Calculated properties

Cr(CO)6 adsorbed on bare Co(0001), coverage 1.19 per nm², intact by r2SCAN+rVV10 -> total Bader charge summed over the adsorbate atoms, net of nuclear charge -1.55 e, adsorbate-induced work function change 0.30 eV, absolute value of the Hirshfeld magnetic moment on the adsorbate 0.41 Bohr magnetons
SiHOC(CF3)(CHC(CF3)(O)) surface species on Ir(111) by rev-vdW-DF2 -> q_Bader(ads) 0.01 e, adsorption-induced work function change at a coverage of one adsorbate per 1.61 nm² 0.23 eV, ω_max of the adsorbate (harmonic) 2936 1/cm
cyclo[C(CH)CCCCHCH] adsorbed on Ru(10-15) by rev-vdW-DF2 -> q_Bader(ads) -1.28 e, adsorption-induced work function change at a coverage of one adsorbate per 1.35 nm² -0.33 eV, ω_max of the adsorbate (harmonic) 3078 1/cm
CH3CO adsorbed on Rh(111) by rev-vdW-DF2 -> q_Bader(ads) -0.19 e, adsorption-induced work function change at a coverage of one adsorbate per 1.01 nm² -0.49 eV, ω_max of the adsorbate (harmonic) 3038 1/cm
Hf(OiPr)4 adsorbed on amorphous SiO2 with 2.1 OSiMe3 and 2.1 OH per nm², 0.69 intact molecules per nm² by r2SCAN+rVV10 (remark: one small patch, and a learned potential made the glass; the surface is metastable, as it has a lower form; at best metastable, as a reacted form is lower in r2SCAN+rVV10) -> total Bader charge summed over the adsorbate atoms, net of nuclear charge 0.01 e, change in vacuum level on adsorption 0.05 eV
Ti(OMe)4 adsorbed on bare RuAl(110), 1.00 intact molecules per nm² by r2SCAN+rVV10 -> total Bader charge summed over the adsorbate atoms, net of nuclear charge -0.86 e, adsorbate-induced work function change -0.97 eV
CH3CCHCCH on (010)-oriented ScSi with a mixed Sc/Si terminating layer (crystal axes chosen so that c < a < b) by rev-vdW-DF2 -> q_Bader(ads) -2.71 e, adsorption-induced work function change at a coverage of one adsorbate per 1.16 nm² 0.22 eV, ω_max of the adsorbate (harmonic) 2970 1/cm
BuNH2 adsorbed on hydroxylated monoclinic ZrO2(-111), with 4.5 bridging OH per nm², coverage 0.75 per nm², intact by r2SCAN+rVV10 (remark: a bond of the surface opens) -> total Bader charge summed over the adsorbate atoms, net of nuclear charge 0.06 e, change in vacuum level on adsorption -0.29 eV
CH3C(C)CH3(ads) on Mo5Si3(110) with Si termination by rev-vdW-DF2 -> q_Bader(ads) -1.52 e, adsorption-induced work function change at a coverage of one adsorbate per 1.01 nm² -0.50 eV, ω_max of the adsorbate (harmonic) 3012 1/cm
Mo(NtBu)2(NMe2)2 adsorbed on Si(100)-(2×1), with one Cl on each dimer atom, 0.42 intact molecules per nm² by r2SCAN+rVV10 (remark: the gap nearly closes, so it's sensitive to the cell and method) -> total Bader charge summed over the adsorbate atoms, net of nuclear charge 0.02 e, change in vacuum level on adsorption -0.08 eV
OH on clean Si0.5Ge0.5(100)-p(2×2) with buckled dimers, 0.82 intact molecules per nm² by r2SCAN+rVV10 (remark: one random arrangement of the alloy) -> total Bader charge summed over the adsorbate atoms, net of nuclear charge -0.84 e, change in vacuum level on adsorption -0.09 eV, absolute value of the Hirshfeld magnetic moment on the adsorbate 0.00 Bohr magnetons
CN/W(110) adsorption system by rev-vdW-DF2 -> q_Bader(ads) -1.49 e, adsorption-induced work function change at a coverage of one adsorbate per 1.14 nm² 0.05 eV, ω_max of the adsorbate (harmonic) 1269 1/cm
adsorbed CH3CH2CH2CH2 on Al/Ir-terminated IrAl(110) by rev-vdW-DF2 -> q_Bader(ads) -0.15 e, adsorption-induced work function change at a coverage of one adsorbate per 1.02 nm² -0.56 eV, ω_max of the adsorbate (harmonic) 3007 1/cm
Mo(N(CH3)2)3 adsorbed on Si-terminated tetragonal MoSi2(112) by rev-vdW-DF2 -> q_Bader(ads) -1.61 e, adsorption-induced work function change at a coverage of one adsorbate per 1.65 nm² -0.88 eV, ω_max of the adsorbate (harmonic) 3037 1/cm
Hf(N(CH3)2)(NH)* on Hf/N-terminated HfN(100) by rev-vdW-DF2 (remark: the program warned about an electronic state) -> q_Bader(ads) -0.60 e, adsorption-induced work function change at a coverage of one adsorbate per 1.03 nm² 0.08 eV, ω_max of the adsorbate (harmonic) 3427 1/cm
tBuNH2 adsorbed on fluorinated α-Al2O3(0001), with 15.3 bridging F per nm², 0.73 intact molecules per nm² by r2SCAN+rVV10 -> total Bader charge summed over the adsorbate atoms, net of nuclear charge 0.04 e, change in vacuum level on adsorption -0.39 eV
BH3 on Cl/Mo(110) at an Cl precoverage of 5.3 atoms/nm², simulation cell of 1.12 nm² in the surface plane by rev-vdW-DF2 -> q_Bader(ads) -0.70 e, change in work function due to adsorption 0.02 eV, ω_max of the adsorbate (harmonic) 2071 1/cm
H2O adsorbed on fluorinated MgO(111), with 13.1 bridging F per nm², 1.09 intact molecules per nm² by r2SCAN+rVV10 -> total Bader charge summed over the adsorbate atoms, net of nuclear charge 0.01 e, change in vacuum level on adsorption 0.00 eV
Co(NO)(ads) on CoSi2(111) with Si termination by rev-vdW-DF2 -> q_Bader(ads) -0.14 e, adsorption-induced work function change at a coverage of one adsorbate per 1.12 nm² -0.07 eV, ω_max of the adsorbate (harmonic) 1828 1/cm
BC adsorbed on Al-terminated Al3Ta(110) by rev-vdW-DF2 -> q_Bader(ads) -2.54 e, adsorption-induced work function change at a coverage of one adsorbate per 1.4 nm² 0.33 eV, ω_max of the adsorbate (harmonic) 1223 1/cm
Ta(NMe2)5 adsorbed on a free sheet of graphene, 0.77 intact molecules per nm² by r2SCAN+rVV10 -> total Bader charge summed over the adsorbate atoms, net of nuclear charge 0.01 e, adsorbate-induced work function change -0.34 eV
adsorbed Co(CH2CHCH) on Co/Si-terminated CoSi(100) by rev-vdW-DF2 -> q_Bader(ads) -0.47 e, adsorption-induced work function change at a coverage of one adsorbate per 1.17 nm² -0.24 eV, ω_max of the adsorbate (harmonic) 3102 1/cm
CH3N(CH2)CH2/Cu(111) adsorption system by rev-vdW-DF2 -> q_Bader(ads) -0.04 e, adsorption-induced work function change at a coverage of one adsorbate per 0.9 nm² -1.07 eV, ω_max of the adsorbate (harmonic) 3093 1/cm
SiN(ads) on Si-terminated WSi2(112), tetragonal phase by rev-vdW-DF2 (remark: the surface itself rearranges) -> q_Bader(ads) -1.42 e, adsorption-induced work function change at a coverage of one adsorbate per 1.24 nm² 0.04 eV, ω_max of the adsorbate (harmonic) 650 1/cm
CF3COOH adsorbed on bare C54-TiSi2(001), coverage 0.64 per nm², intact by r2SCAN+rVV10 (remark: the thin slab distorts; the surface is metastable, as it has a lower form) -> total Bader charge summed over the adsorbate atoms, net of nuclear charge -1.62 e, adsorbate-induced work function change 0.05 eV
SiMeCl3 adsorbed on fluorinated monoclinic HfO2(-111), with 18.3 F per nm², coverage 0.76 per nm², intact by r2SCAN+rVV10 (remark: the surface is metastable, as it has a lower form) -> total Bader charge summed over the adsorbate atoms, net of nuclear charge 0.04 e, change in vacuum level on adsorption -0.17 eV
Si2H6 on hydroxyl-covered rutile SnO2 (110) with μ1-OH and bridging OH densities of 4.7 and 4.7 nm⁻², respectively, 0.78 intact molecules per nm² by r2SCAN+rVV10 (remark: at best metastable, as a reacted form is lower in r2SCAN+rVV10; some Bader basins are ill defined) -> total Bader charge summed over the adsorbate atoms, net of nuclear charge 0.02 e
Cl2 adsorbed on a β-Si3N4(0001) surface terminated with 6.0 NH2 nm⁻² and 6.0 NH nm⁻², 0.67 intact molecules per nm² by r2SCAN+rVV10 -> total Bader charge summed over the adsorbate atoms, net of nuclear charge -0.35 e, change in vacuum level on adsorption 0.76 eV
SiMe3(NMe2) adsorbed on Ge(100)-(2×1), with one Cl on each dimer atom, 0.78 intact molecules per nm² by r2SCAN+rVV10 -> total Bader charge summed over the adsorbate atoms, net of nuclear charge 0.09 e, change in vacuum level on adsorption -0.38 eV
Mo2N(001) slab (β phase, Mo/N termination) with Mo(HI)(NH) adsorbed by rev-vdW-DF2 -> q_Bader(ads) -0.39 e, adsorption-induced work function change at a coverage of one adsorbate per 1.08 nm² -0.42 eV, ω_max of the adsorbate (harmonic) 3376 1/cm
CH3CH2CH2 on (010)-oriented NiSi with a mixed Ni/Si terminating layer (crystal axes chosen so that b < a < c) by rev-vdW-DF2 -> q_Bader(ads) -0.62 e, adsorption-induced work function change at a coverage of one adsorbate per 1.16 nm² -0.38 eV, ω_max of the adsorbate (harmonic) 3009 1/cm
SiI2OC(CH3)(CHC(CH3)(O)) adsorbed on Si-terminated PtSi(011) (axes b < a < c) by rev-vdW-DF2 -> q_Bader(ads) -1.20 e, adsorption-induced work function change at a coverage of one adsorbate per 1.58 nm² -0.42 eV, ω_max of the adsorbate (harmonic) 3076 1/cm